According to r2SCAN+rVV10, Bi (0001) with a BaNbO<sub>3</sub> (110) overlayer has an interface separation energy of 0.487 J m⁻², a shortest distance across the interface of 2.72 angstrom and a Φ(BaNbO<sub>3</sub>) − Φ(Bi) of -0.754 eV. At the r2SCAN+rVV10 level, HfS<sub>2</sub> (0001) with a SrCl<sub>2</sub> (111) overlayer shows an interface separation energy of 0.173 J m⁻², a shortest distance across the interface of 3.28 angstrom and a dipole-induced potential shift at the interface of -0.0765 eV. At the r2SCAN+rVV10 level, MgCl<sub>2</sub> (0001) with a HfSiS (001) overlayer (remark: this method failed a lab check: work of separation) shows an interface separation energy of 0.213 J m⁻². According to r2SCAN+rVV10, Nb<sub>3</sub>Sn (100) with a TaS<sub>2</sub> (0001) overlayer has an interface separation energy of 2.31 J m⁻², a shortest distance across the interface of 2.32 angstrom and a Φ(TaS<sub>2</sub>) − Φ(Nb<sub>3</sub>Sn) of 2.41 eV. At the r2SCAN+rVV10 level, cubic ZnS (110) with a LaPd<sub>3</sub> (110) overlayer (remark: this method failed a lab check: work of separation) shows an interface separation energy of 1.42 J m⁻². According to r2SCAN+rVV10, MgTa<sub>2</sub>O<sub>6</sub> (100) with a NdSb (100) overlayer (remark: this method failed a lab check: work of separation) has an interface separation energy of 1.17 J m⁻². According to r2SCAN+rVV10, AlGaN<sub>2</sub> (010) [wurtzite (10-10)] with a LiZn (100) overlayer (remark: this method failed a lab check: work of separation) has an interface separation energy of 1.59 J m⁻². According to r2SCAN+rVV10, BaSb<sub>2</sub>O<sub>6</sub> (10-12) with a ZrMo<sub>2</sub> (100) overlayer (remark: this method failed a lab check: work of separation) has an interface separation energy of 4.37 J m⁻². At the r2SCAN+rVV10 level, CaAg (001) with a TaS<sub>2</sub> (0001) overlayer shows an interface separation energy of 2.07 J m⁻², a shortest distance across the interface of 2.62 angstrom and a Φ(TaS<sub>2</sub>) − Φ(CaAg) of 2.91 eV. According to r2SCAN+rVV10, Nb(110) on LaAlO3(10−10) (rhombohedral perovskite structure) (remark: this method failed a lab check: a work of adhesion's change between two substrates) has a work of interfacial separation per unit area of 1.78 J m⁻², a work of adhesion (capped at twice the metal surface energy) of 1.78 J m⁻² and an equilibrium contact angle of 106 deg. At the r2SCAN+rVV10 level, F-43m TiPtGe(110) on Fm-3m ZrO2(110) shows an interface separation energy of 2.11 J m⁻², a shortest distance across the interface of 1.77 angstrom and a dipole-induced potential shift at the interface of 1.57 eV. According to r2SCAN+rVV10, hexagonal Si<sub>3</sub>N<sub>4</sub> (0001) with a HfS<sub>2</sub> (0001) overlayer has an interface separation energy of 1.24 J m⁻², a shortest distance across the interface of 2.10 angstrom and a dipole-induced potential shift at the interface of -0.411 eV. According to r2SCAN+rVV10, RbHoSe<sub>2</sub> (10-14) with an AlSb (110) overlayer has an interface separation energy of 0.508 J m⁻², a shortest distance across the interface of 2.45 angstrom and a dipole-induced potential shift at the interface of 1.32 eV. At the r2SCAN+rVV10 level, ZnO (10-10) with an AlF<sub>3</sub> (01-12) overlayer shows an interface separation energy of 0.961 J m⁻², a shortest distance across the interface of 1.93 angstrom and a dipole-induced potential shift at the interface of 1.77 eV. According to r2SCAN+rVV10, Pm-3m KMgF3(100) on I41/a BaWO4(001) has an interface separation energy of 0.911 J m⁻², a shortest distance across the interface of 2.15 angstrom and a dipole-induced potential shift at the interface of 0.537 eV. According to r2SCAN+rVV10, Th<sub>3</sub>N<sub>4</sub> (0001) with a BiO<sub>2</sub> (111) overlayer has an interface separation energy of 3.69 J m⁻², a shortest distance across the interface of 2.26 angstrom and a dipole-induced potential shift at the interface of 1.67 eV. At the r2SCAN+rVV10 level, AlGaN<sub>2</sub> (010) [wurtzite (10-10)] with a MoSi<sub>2</sub> (001) overlayer (remark: this method failed a lab check: work of separation) shows an interface separation energy of 2.95 J m⁻². At the r2SCAN+rVV10 level, P63/mmc BN(0001) on F-43m BeS(111)A, fit 2 shows an interface separation energy of 0.353 J m⁻², a shortest distance across the interface of 3.37 angstrom and a dipole-induced potential shift at the interface of -0.187 eV. According to r2SCAN+rVV10, P-62m Pd2Si(11-21) on P42/mnm SnO2(101) (remark: this method failed a lab check: work of separation) has an interface separation energy of 2.08 J m⁻². At the r2SCAN+rVV10 level, Cu (110) with a LaCu<sub>2</sub> (10-11) overlayer, coincidence cell 3 shows an interface separation energy of 2.60 J m⁻², a shortest distance across the interface of 2.36 angstrom and a Φ(LaCu<sub>2</sub>) − Φ(Cu) of -1.47 eV. At the r2SCAN+rVV10 level, Fm-3m NaBr(100) on F-43m InAs(110) shows an interface separation energy of 0.309 J m⁻², a shortest distance across the interface of 2.94 angstrom and a dipole-induced potential shift at the interface of -0.705 eV. At the r2SCAN+rVV10 level, BaSnO<sub>3</sub> (110) with a MgCu<sub>2</sub> (110) overlayer, coincidence cell 4 (remark: this method failed a lab check: work of separation) shows an interface separation energy of 2.03 J m⁻². According to r2SCAN+rVV10, Nb<sub>3</sub>Si<sub>2</sub> (110) with a BaNbO<sub>3</sub> (110) overlayer has an interface separation energy of 2.09 J m⁻², a shortest distance across the interface of 1.68 angstrom and a Φ(BaNbO<sub>3</sub>) − Φ(Nb<sub>3</sub>Si<sub>2</sub>) of -1.52 eV. At the r2SCAN+rVV10 level, ZnPtF<sub>6</sub> (01-12) with a ZnO (10-10) overlayer shows an interface separation energy of 0.726 J m⁻², a shortest distance across the interface of 1.99 angstrom and a dipole-induced potential shift at the interface of -1.98 eV. According to r2SCAN+rVV10, Fm-3m ZrN(100) on P42/mnm MoO2(001) has an interface separation energy of 2.89 J m⁻², a shortest distance across the interface of 1.97 angstrom and a Φ(ZrN) − Φ(MoO<sub>2</sub>) of -2.28 eV. At the r2SCAN+rVV10 level, CaZrO<sub>3</sub> (100) with a NaCl (110) overlayer, coincidence cell 3 shows an interface separation energy of 0.982 J m⁻², a shortest distance across the interface of 2.15 angstrom and a dipole-induced potential shift at the interface of -0.997 eV. According to r2SCAN+rVV10, Fm-3m RbBr(100) on R-3c RhF3(10-14) has an interface separation energy of 0.938 J m⁻², a shortest distance across the interface of 2.45 angstrom and a dipole-induced potential shift at the interface of -3.15 eV. At the r2SCAN+rVV10 level, MgGeN<sub>2</sub> (100) with a TiH<sub>2</sub> (101) overlayer (remark: this method failed a lab check: work of separation) shows an interface separation energy of 2.37 J m⁻². At the r2SCAN+rVV10 level, MgO (100) with a CoSi<sub>2</sub> (110) overlayer (remark: this method failed a lab check: work of separation) shows an interface separation energy of 0.691 J m⁻². At the r2SCAN+rVV10 level, ZnSiO<sub>3</sub> (110) with a MgCl<sub>2</sub> (0001) overlayer shows an interface separation energy of 0.244 J m⁻², a shortest distance across the interface of 2.91 angstrom and a dipole-induced potential shift at the interface of -0.378 eV. According to r2SCAN+rVV10, Fm-3m NaBr(110) on P212121 BaSiO3(001) has an interface separation energy of 0.462 J m⁻², a shortest distance across the interface of 2.22 angstrom and a dipole-induced potential shift at the interface of 1.05 eV. At the r2SCAN+rVV10 level, InP (110) with a cubic CuI (110) overlayer shows an interface separation energy of 1.08 J m⁻², a shortest distance across the interface of 2.19 angstrom and a dipole-induced potential shift at the interface of -0.0701 eV.